Q: What does PBE0-D3(BJ)//ωB97X-D3(BJ) give for the gas-phase dissociative electron attachment e⁻ + GeMe3(OAc) → GeMe3 + OAc⁻ (remark: not checked against measurements)?
A: The thermodynamic threshold energy at 0 K is 1.20 eV.

Q: What does CCSD(T)//ωB97X-D3(BJ) give for the gas-phase dissociative electron attachment e⁻ + SeMe(SiH3) → SeMe + SiH3⁻ (remark: not checked against measurements)?
A: The thermodynamic threshold energy at 0 K is 1.73 eV.

Q: What does CCSD(T)//ωB97X-D3(BJ) give for the gas-phase dissociative electron attachment e⁻ + IrMeCl3 → IrMeCl2 + Cl⁻ (remark: not checked against measurements)?
A: The thermodynamic threshold energy at 0 K is -1.22 eV.

Task: estimate the ωB97M-V//ωB97X-D3(BJ) result for the gas-phase dissociative ionization e⁻ + Ru(acac) → Ru + acac⁺ (rearranged) + 2 e⁻ (acac: acetylacetonato) (remark: not checked against measurements; a ground state's spin is unsure; an atom's spin-orbit lowering may be too small).
Answer: thermodynamic threshold energy at 0 K 11.75 eV

Task: estimate the r2SCAN-D4//ωB97X-D3(BJ) result for the gas-phase ion-pair formation e⁻ + EtPO3H2 → CH3CH2P(O)OH⁺ + OH⁻ + e⁻ (parent molecule: ethylphosphonic acid) (remark: not checked against measurements).
Answer: thermodynamic threshold energy at 0 K 10.67 eV

Q: What does CCSD(T)//ωB97X-D3(BJ) give for the gas-phase ion-pair formation e⁻ + GeMe2(OMe) → GeMe2⁺ + OCH3⁻ + e⁻ (remark: not checked against measurements)?
A: The thermodynamic threshold energy at 0 K is 9.14 eV.

Task: estimate the CCSD(T)//ωB97X-D3(BJ) result for the gas-phase dissociative ionization e⁻ + AuMe(CNMe) → AuMe⁺ + CNMe + 2 e⁻ (CNMe: methyl isocyanide) (remark: not checked against measurements).
Answer: thermodynamic threshold energy at 0 K 11.26 eV

Task: estimate the r2SCAN-D4//ωB97X-D3(BJ) result for the gas-phase dissociative ionization e⁻ + AlH2F → AlH2 + F⁺ + 2 e⁻ (remark: not checked against measurements).
Answer: thermodynamic threshold energy at 0 K 24.17 eV

Q: What does r2SCAN-D4//ωB97X-D3(BJ) give for the gas-phase EI fragmentation CH3CCl3 + e⁻ → [CH3CCl2]⁺ + Cl + 2e⁻ (parent molecule: 1,1,1-trichloroethane)?
A: The thermodynamic threshold energy at 0 K is 10.60 eV.

Q: What does PBE0-D3(BJ)//ωB97X-D3(BJ) give for dissociative ionization of gaseous C2H3F into C2H3 + F⁺ + 2 e⁻ by electron impact (parent molecule: fluoroethylene)?
A: The thermodynamic threshold energy at 0 K is 22.67 eV.

Q: What does ωB97M-V//ωB97X-D3(BJ) give for the gas-phase ion-pair dissociation e⁻ + WF6 → WF5⁺ + F⁻ + e⁻ (remark: not checked against measurements)?
A: The thermodynamic threshold energy at 0 K is 10.76 eV.

Task: estimate the B2GP-PLYP-D3(BJ)//ωB97X-D3(BJ) result for the gas-phase ion-pair formation e⁻ + GaH2Ph → GaH2⁺ + Ph⁻ + e⁻ (remark: not checked against measurements).
Answer: thermodynamic threshold energy at 0 K 9.70 eV

Q: What does B2GP-PLYP-D3(BJ)//ωB97X-D3(BJ) give for ion-pair production in the gas phase (e + W(CO)4(PF3) → CO⁺ + W(CO)3(PF3)⁻ + e) (remark: not checked against measurements)?
A: The thermodynamic threshold energy at 0 K is 13.93 eV.

Q: What does B2GP-PLYP-D3(BJ)//ωB97X-D3(BJ) give for the gas-phase ion-pair formation e⁻ + SeMe(CF3) → Se(CF3)⁻ + CH3⁺ + e⁻ (remark: not checked against measurements)?
A: The thermodynamic threshold energy at 0 K is 9.62 eV.

Q: What does r2SCAN-D4//ωB97X-D3(BJ) give for the gas-phase ion-pair formation e⁻ + AlMe3(py) → AlMe3⁻ + pyridine⁺ + e⁻ (py: pyridine) (remark: not checked against measurements)?
A: The thermodynamic threshold energy at 0 K is 9.89 eV.

Q: What does CCSD(T)//ωB97X-D3(BJ) give for dissociative ionization of gaseous SiHFCl2 into SiFCl2 + H⁺ + 2 e⁻ by electron impact (remark: not checked against measurements)?
A: The thermodynamic threshold energy at 0 K is 17.65 eV.